## VMo₁₁(001) slab (No. 71), 6.6 Å slab
DFT (PBEsol) results
density of states within about 0.2 eV of the Fermi energy: 0.935 states/eV per atom